Simulation summary

r2SCAN run on Ca2LaN4Pa (P2/m) finished: effective mass of electrons = 0.59 m_e
r2SCAN+U+rVV10 shifted to the HSE06 gap run on B2F8V (C2/m) finished: threshold energy for direct absorption of 1 per micrometer = 5.14 eV, theoretical blueshift of the absorption onset from the bandgap = 0.05 eV, threshold energy for direct absorption of 10 per micrometer = 9.62 eV, 589 nm absorption coefficient due to k-conserving transitions = 0.00 per μm, ideal solar conversion efficiency of a 0.5 micron thick PV cell without phonon-assisted absorption = 0.0 %
r2SCAN run on Ga9La2Ru3 (Cmcm) finished: 5d-projected local density of states at the Fermi level per eV per lanthanum atom = 0.70, 4f-projected local density of states at the Fermi level per eV per lanthanum atom = 0.096, 4d-projected local density of states at the Fermi level per eV per ruthenium atom = 0.77, 4s-projected local density of states at the Fermi level per eV per gallium atom = 0.029, 4p-projected local density of states at the Fermi level per eV per gallium atom = 0.27
r2SCAN run on AlIrMgPt (F-43m) finished: D(EF) with spin-orbit interaction = 0.31 per eV per atom, cohesive energy per atom with spin-orbit coupling (SOC) = 5.05 eV atom⁻¹
r2SCAN with spin–orbit coupling run on YAg(SO4)2 (R-3) finished: SOC-induced valence-band spin splitting = 0.00 meV, VB spin-splitting coefficient α = 0.00 eV Å, SOC-induced conduction-band spin splitting = 0.00 meV, SOC-induced spin-splitting parameter α (conduction band) = 0.00 eV Å
r2SCAN run on Hf3Pd2Si3 (Cmcm) finished: average QTAIM atomic volume of Hf = 14.7 Å^3, average QTAIM atomic volume of Pd = 18.6 Å^3, average QTAIM atomic volume of Si = 16.6 Å^3
r2SCAN run on TaCoRu (P63/mmc), 99Ru Mössbauer spectrum finished: Ru isomer shift δ (vs. Ru metal) = 0.04 mm/s, Ru quadrupole coupling constant = -0.01 mm/s, Vzz(Ru) = -0.067 ×10²¹ V/m², EFG asymmetry (Ru) = 0.00
r2SCAN run on CrPd3 (I4/mmm) finished: average Bader charge of Cr = 1.02 e, average Bader charge of Pd = -0.34 e
r2SCAN run on Sr2ScRhO6 (Fm-3m) finished: bulk-to-shear modulus ratio = 1.83, longitudinal sound velocity = 7.20 km s⁻¹, sound velocity vT (shear mode) = 4.05 km s⁻¹, average sound velocity = 4.51 km s⁻¹, Debye temperature θD = 576 K, minimum lattice contribution to the thermal conductivity = 1.6 W m-1 K-1
r2SCAN run on O8S2TlTm (C2/m) finished: average QTAIM atomic volume of Tl = 31.7 Å^3, average QTAIM atomic volume of Tm = 12.3 Å^3, average QTAIM atomic volume of S = 3.5 Å^3, average QTAIM atomic volume of O = 17.1 Å^3
r2SCAN run on GeKNaO3 (Pna21) finished: hole eff. mass (a direction) = 2.8 m_e, m*h,b = 11 m_e, hole effective mass along the c axis = 43 m_e
HSE06 run on Au2PdSb2Sn2 (C2/m) finished: theoretical fundamental gap including spin–orbit effects = 0.00 eV
r2SCAN+rVV10 run on CuFrTe3Th (Cmcm) finished: nearest-neighbour Cu–Te distance = 2.64 Å, nearest-neighbour Th–Te distance = 3.08 Å, nearest-neighbour Fr–Te distance = 3.84 Å
r2SCAN+U run on BaF12Fe3Tl2 (C2/m) finished: electron mass 22° off the ab-plane normal = 21 m_e
r2SCAN run on FeGaNi6 (P4/mmm) finished: net magnetic moment μ = 0.80 Bohr magnetons per atom
r2SCAN run on HfZrZn2 (P4/mmm) finished: 5d-projected local density of states at the Fermi level per eV per hafnium atom = 0.25, 4d-projected local density of states at the Fermi level per eV per zirconium atom = 0.32, 3d-projected local density of states at the Fermi level per eV per zinc atom = 0.005